Calculated properties

1. triclinic C₁₁H₁₆Cl₂CuN₄ (space group P-1): r2SCAN+rVV10 nearest-neighbour bond length d(Cu–Cl) 2.29 Å
2. ZnPt2RhO6 (space group Cmmm): r2SCAN meta-GGA ratio of absorption cross-section to particle volume for a small sphere suspended in water at wavelengths of 400 to 700 nm 9.4 μm²/μm³, ratio of absorption cross-section to particle volume for a small sphere suspended in water at wavelengths of 700 to 1350 nm 7.2 μm²/μm³
3. orthorhombic CsCa₂Br₅ (space group Immm): r2SCAN+rVV10 shifted to the HSE06 gap refractive index for 589 nm light polarised parallel to the a-axis 1.82, real part of the refractive index for E ∥ b at 589 nm 1.84, nc(589 nm) 1.84
4. HfBe2 (space group P6/mmm): r2SCAN meta-GGA interband ε2 at 3 eV 6.4, interband ε2 at 5 eV 8.2
5. tetragonal Ba₃Yb₂O₅Cl₂ (space group I4/mmm): r2SCAN meta-GGA maximum local spin magnetic moment μ_spin within a sphere 0.92 μ_B
6. orthorhombic RbUOsO₆ (space group Imma): r2SCAN meta-GGA electron effective mass m* 2.80 m_0
7. Th3P4-type Th₃Sb₄: r2SCAN+rVV10 me* (DOS) 0.47 m_0, effective density of states at the conduction band edge at 300 K 8e+18 cm⁻³, gap to the next-higher conduction band 0.00 eV, effective mass of holes 0.61 m_0, hole density-of-states effective mass 4.4 m_0, effective density of states in the valence band at 300 K 2.3e+20 cm⁻³
8. Li4GeIrO6 (space group C2): HSE06 hybrid DFT computed minimum vertical gap between the valence and conduction bands 1.60 eV
9. monoclinic La₂PaPuN₆ (space group P2₁/c): r2SCAN meta-GGA energy above the convex hull 41 meV/atom, E_coh 6.10 eV/atom, crystal density 9.16 g/cm^3, DFT+SOC formation energy -1.546 eV/atom
10. monoclinic Ac₃Pt₄Si₂ (space group C2/m): r2SCAN meta-GGA nearest-neighbour bond length d(Pt–Si) 2.39 Å, nearest-neighbour bond length d(Ac–Pt) 3.22 Å
11. rhombohedral Gd₃Ag₂Al₇ (space group R-3m): r2SCAN meta-GGA maximum ρλ over the transport axes 29.4 ×10⁻¹⁶ Ω m², spin polarization of the current -40 %
12. tetragonal Fe₆Ga₂C (space group P4/mmm): r2SCAN meta-GGA Drude plasma energy ħΩ_p 2.74 eV, RMS Fermi velocity 2.56 ×10⁵ m/s, interconnect figure of merit ρλ 18.9 ×10⁻¹⁶ Ω m², smallest principal plasma frequency 1.85 eV, largest principal value of ωp 3.09 eV, resistivity–mean free path product along the best axis 15.9 ×10⁻¹⁶ Ω m²
13. TiTa4Mo (space group C2/m): r2SCAN meta-GGA N_3d(EF) of Ti in states/(eV·Ti atom) 1.64, N_5d(EF) of Ta in states/(eV·Ta atom) 0.97, N_4d(EF) of Mo in states/(eV·Mo atom) 0.51
14. rhombohedral SrCd₃(CO₃)₄ (space group R32): r2SCAN shifted to the HSE06 gap E_onset (direct absorption, α = 1/μm) 6.05 eV, computed E_onset − Eg 0.98 eV, E_onset (direct absorption, α = 10/μm) 6.92 eV, direct absorption coefficient at 589 nm 0.00 per μm, ideal solar cell efficiency for a 0.5 μm thick absorber with direct absorption only 0.0 %
15. rhombohedral ordered Rb₀.₃₇₅K₀.₆₂₅H (space group R-3m): r2SCAN meta-GGA energy above the convex hull 5 meV/atom, E_coh 1.85 eV/atom, crystal density 1.96 g/cm^3
16. antiperovskite Y₃TlC (space group Pm-3m): r2SCAN meta-GGA ratio of absorption cross-section to particle volume for a small sphere suspended in water at wavelengths of 400 to 700 nm 12 μm²/μm³, ratio of absorption cross-section to particle volume for a small sphere suspended in water at wavelengths of 700 to 1350 nm 3.7 μm²/μm³